Compound; System; Method; Remark; Thermodynamic charge-state transition energy (+4/+3) measured from the valence band top of amorphous InGaZnO₄ [eV]
O-vacancy center (2 adjacent O exchanged for 2 N) near the interface in model 2 of the all-amorphous SiO₂-on-InGaZnO₄ heterostructure; d_int = 2.3 Å (in a-InGaZnO₄, from interface #1); HISS; "one site in one model; one charge is only metastable; the glass itself may hold the carrier; a nearby site is lower; a lower state of another sort isn't counted; includes a wider rearrangement of the stack; an unsure charge correction; its depth differs with its charge; the same calculation in HSE06 missed its lab check"; 4.15